DFT results

LaZrMn4 (F-43m), superlattice with a 1 + 1 repeat | RPA@PBEsol (remark: doubtful: it includes the strain energy of another functional's geometry) | formation energy from the elements: 0.16 eV/atom
LaNiSnN (P4/nmm) | HSE06 hybrid DFT | formation energy from the elements: -0.70 eV/atom
Nb3Rh (Pm-3n) | r2SCAN meta-GGA | formation energy from the elements: -0.32 eV/atom
TaNi3 (Pmmn) | DFT (PBEsol) | formation energy from the elements: -0.38 eV/atom
Y10CP (R-3m), superlattice with a 1 + 1 repeat | r2SCAN meta-GGA | formation energy from the elements: -0.36 eV/atom
Ti2In (Cmcm) | DFT-LDA (remark: doubtful: it includes the strain energy of another functional's geometry) | formation energy from the elements: -0.18 eV/atom
CaAuZn (Pnma) | SevenNet-l3i5 (machine-learned potential) | formation energy from the elements: -0.63 eV/atom
TiCo2AsP (P3m1), superlattice with a 3 + 3 repeat | DFT (PBEsol) | formation energy from the elements: -0.70 eV/atom
Th2CuAgAs2O2 (P-4m2) | HSE06 hybrid DFT (remark: doubtful: it includes the strain energy of another functional's geometry) | formation energy from the elements: -2.05 eV/atom
KBrF (I4/mmm) | PET-MAD-S 1.6+D3(BJ) (machine-learned potential) | formation energy from the elements: -2.12 eV/atom
FeNiZn4Ag2 (P4/mmm) | SOGGA (remark: doubtful: it includes the strain energy of another functional's geometry) | formation energy from the elements: 0.00 eV/atom
MoRuSi (P-6m2) | DFT (PBEsol) | formation energy from the elements: -0.40 eV/atom
CaLaCuSe3 (P2_1/m) | HSE06 hybrid DFT | formation energy from the elements: -1.73 eV/atom
Cr3Ge (P63/mmc) | DFT (PBEsol) | formation energy from the elements: 0.02 eV/atom
Ba4PbP (P4/mmm) | WC (remark: doubtful: it includes the strain energy of another functional's geometry) | formation energy from the elements: -0.66 eV/atom
TaNbRu2Co2Pt2 (Pmmm), superlattice with a 1 + 1 repeat | r2SCAN meta-GGA | formation energy from the elements: -0.38 eV/atom
TiCoCu (Cmcm) | DFT (PBEsol) | formation energy from the elements: -0.28 eV/atom
Mg3ZnS2Te2 (Pmm2) | r2SCAN meta-GGA | formation energy from the elements: -1.15 eV/atom
BiNbO4 (P2/c) | r2SCAN meta-GGA | formation energy from the elements: -2.34 eV/atom
Ag2AlGaO4 (P-3m1), superlattice with a 1 + 1 repeat | HSE06 hybrid DFT | formation energy from the elements: -1.68 eV/atom
MnPdAl2 (P4/mmm) | DFT (PBEsol) | formation energy from the elements: -0.57 eV/atom
CrCoGe (P6_3/mmc) | PET-OMat-S (machine-learned potential) | formation energy from the elements: -0.10 eV/atom
ZrTiPt2Ni2Cd2 (P-4m2), superlattice with a 1 + 1 repeat | MACE-MPA-0 (machine-learned potential) | formation energy from the elements: -0.47 eV/atom
Sc2B (Fd-3m) | DFT (PBEsol) | formation energy from the elements: -0.01 eV/atom